First-principles data

When trigonal Ca₃Zn₆As₃BiP₂ [P31m] (uniaxial strain ∥ [112̄0]: +1.6%) is calculated with DFT-PBE, the E_strained − E_unstrained is 1.633 meV atom⁻¹ and the tension-positive uniaxial stress is 1.581 GPa.

When orthorhombic Nb₂CuAl [Pmmm] (biaxially strained by +2% in the (001) plane, cell otherwise fixed) is calculated with LAK, the electronic DOS in a window of about ±0.2 eV centered on the Fermi energy is 0.554 states/eV per atom and the average electron speed at the Fermi level is 4.092 10⁵ m/s.